| Formula | Space group | System | Functional | Remark | Result |
|---|---|---|---|---|---|
| CuAl2 | No. 140 | F atoms randomly occupying interstitial sites, 6.2 per 100 lattice sites | PBEsol | - | typical nearest-neighbour F–F separation 4.69 Å; typical nearest-neighbor distance from F to Cu 3.24 Å; typical nearest-neighbor distance from F to Al 1.80 Å; typical nearest-neighbour Cu–Cu separation 2.49 Å; typical nearest-neighbor distance from Cu to Al 2.50 Å; typical nearest-neighbour Al–Al separation 2.74 Å |
| MoO2Cl2* → MoOCl2* + O* on Mo(321) precovered with 7.2 Cl/nm² | - | 1.11 nm² cell | harmonic transition-state theory on rev-vdW-DF2 | this method missed its lab check on clean surfaces' barriers; the layer rearranges into a higher form than its reference, and a lower one may exist; may be too fast, as any rise to the separated fragments isn't counted | log10(kf/s⁻¹) at 200 °C 7.7; log10(kf/s⁻¹) at 300 °C 8.6; log10(kf/s⁻¹) at 400 °C 9.3; log10 of the unblocked reaction probability per gas-surface encounter at 300 °C (no blocking by the layer) 0.0 |
| amorphous In-Zn oxide (In:Zn = 5:1) | - | O atom (bonded to 3 In at 2.07 to 2.11 Å), defect-free, quenched sample 6 | r2SCAN | such values missed their lab check; a learned potential made the glass | C_Q (e²qQ/h) of ¹⁷O 5.97 MHz; electric-field-gradient (EFG) asymmetry η 0.39 |
| N2H4* → NH2NH* + H* on Ru(0001) precovered with 5.9 O/nm² | - | 1.02 nm² cell | RPBE//rev-vdW-DF2 | not checked against measurements | energy change of the surface reaction, each species adsorbed on its own -0.06 eV |
| perovskite cell of 8 SrHfO3 units with 2 of its hafnium atoms replaced by tin | - | one quasi-random cell, stress-free, space group P21/m, pseudocubic axes a ≤ b ≤ c | LDA | the same calculation in PBEsol on the r2SCAN+rVV10 structure missed its lab check | clamped-ion permittivity ε∞,a 4.37; b-axis optical permittivity 4.41; ε∞ (E ∥ c) 4.41 |
| wurtzite GaN | No. 186 | complex formed by substitutional Fe on the Ga site and substitutional Li on the Ga site (Fe_Ga–Li_Ga), charge 0, spin 5/2, about C1 symmetry, nucleus: Ga with 4 N at 1.93 to 1.95 Å, 4.51 Å from the atom with the most spin | HSE06 | the ground state is unsure; may be spin-contaminated; the isotropic part lacks core polarization | ⁶⁹Ga A-tensor eigenvalue of least magnitude -20.4 MHz; ⁶⁹Ga principal hyperfine coupling constant (second largest in magnitude) -21.1 MHz; largest-magnitude principal value of the ⁶⁹Ga hyperfine tensor -21.3 MHz |
| low-cristobalite SiO2(101) (single-silanol coverage: 4.9 nm⁻²) | - | band of the Hf-N stretch of NH2 bonded to Hf (mixed with the motion of the slab's own bonds; one mode per cell) at the reacting site after the step O-HfCl3* + NH3 → O-HfCl2(NH2)* + HCl (earlier: HfCl4 binds at O-H and loses Cl as HCl), 1.6 nm² cell | rev-vdW-DF2 | such values missed their lab check in r2SCAN+rVV10; the product may have lower forms; less sure, as it couples to atoms that were held | harmonic normal-mode frequency 576 cm-1 |
| O adsorbate on a stepped Rh(211) slab | - | 1.4 O atoms/nm², most stable site | RPBE on rescaled rev-vdW-DF2 geometries | the same calculation in rev-vdW-DF2 missed its lab check on pure metals | energy change on adsorbing one oxygen atom from gaseous H2O, leaving H2 in the gas phase (negative if energy is released) 0.26 eV |
| diamond-cubic Ge | Fd-3m | S on Ge's site next to a vacancy of Ge, at the measured lattice, charge -1, spin 1/2, about Cs symmetry, nucleus: Ge with 3 Ge at 2.48 to 2.53 Å, with the most spin, mean of 2 alike | r2SCAN on HSE06 geometries | probably depends on the cell's size; sensitive to the k-mesh | site spin magnetisation (Voronoi-cell integration) 0.154 electrons |
| Ta substitutionals on Ti sites at the (131) TB in C54 TiSi2 | - | 1.37 solute atoms per nm², with a the shortest axis and c the longest | PBEsol + Landauer transport | the same calculation in r2SCAN missed its lab check on pure metals' clean boundaries; the solute hardly binds there; the solute's site lies off the boundary plane; may not be converged | additional specific resistance due to the solute 0.040 fΩ m²; resistance-area product 1.96 fΩ m²; average electron reflection coefficient 54.9 %; Landauer conductance per unit cross-sectional area 0.2808 ×10¹⁵ S/m² |
| Au | Fm-3m | F trapped at a vacancy, F next to 12 Au, including the vacancy's formation, F taken from HF with release of H2 | r2SCAN | not checked against measurements; it has a very soft mode at the vacancy, so its vibrations are rough | heat of solution with zero-point correction 1.59 eV |
| Al(acac)(CH3)2* → Al(CH3)2* + acac* (acac = acetylacetonate) over the Al termination of Ni2Al3(10-11) | - | acac: acetylacetonate | optB88-vdW//rev-vdW-DF2 | the same calculation in rev-vdW-DF2 missed its lab check; DFT didn't follow the whole path | forward activation barrier from the adsorbed reactant 1.19 eV; TS energy vs. gas-phase reactant -1.68 eV |